r2SCAN predicts that Ni6GeSb [P4/mmm, no. 123] has a mean Bader charge (Ni) of -0.09 e, a mean Bader charge (Ge) of 0.20 e and a mean Bader charge (Sb) of 0.35 e.
r2SCAN+rVV10 gives Fr3H2F [Immm] a mean Bader charge (Fr) of 0.80 e, a mean Bader charge (H) of -0.75 e and a mean Bader charge (F) of -0.90 e.
r2SCAN predicts that Pt3Pd3Y2 [Pmmm, no. 47] has a mean Bader charge (Y) of 1.77 e, a mean Bader charge (Pd) of -0.41 e and a mean Bader charge (Pt) of -0.77 e.
r2SCAN+rVV10 predicts that SnLa2K2S6 [C2/m, no. 12] has a mean Bader charge (K) of 0.82 e, a mean Bader charge (La) of 1.93 e, a mean Bader charge (Sn) of 1.70 e and a mean Bader charge (S) of -1.20 e.
r2SCAN+rVV10 gives manganese bismuth telluride [C2/m, no. 12] a mean Bader charge (Bi) of 0.79 e, a mean Bader charge (Mn) of 1.00 e and a mean Bader charge (Te) of -0.65 e.
r2SCAN gives ScMnSn [P-62m] a mean Bader charge (Sc) of 1.47 e, a mean Bader charge (Mn) of 0.13 e and a mean Bader charge (Sn) of -1.60 e.
r2SCAN+rVV10 predicts that Y4Sb2PSe [P2/m, no. 10] has a mean Bader charge (Y) of 1.76 e, a mean Bader charge (Sb) of -1.76 e, a mean Bader charge (P) of -1.99 e and a mean Bader charge (Se) of -1.53 e.
r2SCAN predicts that La3Ni2Si4 [C2/m] has a mean Bader charge (La) of 1.51 e, a mean Bader charge (Ni) of -0.79 e and a mean Bader charge (Si) of -0.74 e.